{"compound": "initially bare α-Al2O3(1-102), after replacing 0.8 O per nm² by S", "system": "1.22 nm² cell", "method": "r2SCAN+rVV10", "remark": "from a provisional projection", "initial mean ICOHP of intact Al–O backbonds, surface Al later bonded to 1 added S [eV]": -4.73, "average Al-O back-bond ICOHP after surface modification (unbroken bonds, surface Al with 1 added S) [eV]": -4.58}
{"compound": "Si3H8 adsorbed on Ni/Si-terminated NiSi(111) precovered with 1.9 acac per nm²", "system": "1.54 nm² cell, acac: acetylacetonate", "method": "RPBE//rev-vdW-DF2", "remark": "the same calculation in rev-vdW-DF2 missed its lab check on clean surfaces; an adsorbed state may be short-lived", "adsorbate binding energy (negative = attractive) [eV]": 0.50}